r²SCAN predicts that RhBe2Al (Fm-3m) has a bulk modulus B0 of 170 GPa.
r²SCAN+D4 predicts that BiICl4 (C2/c) has an E_exf per unit area of 8.4 meV/Å^2.
r²SCAN predicts that V3Ni (Pm-3n) has a bulk modulus B0 of 202 GPa.
r²SCAN predicts that the neutral O vacancy in AlSnTaO6 (P42nm) (under oxygen-rich conditions) has a defect formation energy of 4.76 eV.
r²SCAN+rVV10 gives a (1 0 0) slab of PbSn3Nb4O12F4 (P2/c) a surface energy of 0.34 J/m^2.
r²SCAN gives Sr9O8S (P-3m1) a net magnetization of 0.00 Bohr magnetons per atom.
r²SCAN gives Pa2ZrN3 (P63/mmc) a formation energy from the elements of -1.78 eV/atom.
r²SCAN gives Ba5Ru4O15 (R-3m) an elastic shear modulus of 40 GPa and a Young's modulus (Y) of 101 GPa.